Calculated properties

layered perovskite F4K2Mg
functional: DFT (PBEsol)
a-axis length: 3.965 Å
c: 13.10 Å
volumetric mass density: 2.879 g/cm3
average nearest-neighbour interatomic distance: 2.168 Å
experimental value: a = 3.995 Å (K2NiF4 type), density = 2.88 g/cm³ (pycnometry)

4Hb-TaSe2 [P63/mmc]
functional: DFT (PBE)
N(E) within ~0.4 eV of E_F: 0.531 states/eV per atom

RuCoNiAl6 [P3m1]
functional: DFT (PBE)
remark: doubtful: it includes the strain energy of another functional's geometry
heat of formation: -0.34 eV atom⁻¹

C3Sn5 [No. 215]
functional: DFT-LDA
remark: doubtful
N(E) within ~0.2 eV of E_F: 0.157 states/eV per atom

L12 AuPd3
functional: DFT (PBE)
average volume per atom: 15.9 Å^3/atom

AlGa2In3N6 [No. 38]
functional: MS2
computed band gap: 0.62 eV

MoSe8V3 [No. 12]
functional: DFT (PBEsol)
heat of formation: -0.58 eV atom⁻¹

FO6RbV3 [No. 148]
functional: PBE+U
heat of formation: -2.47 eV atom⁻¹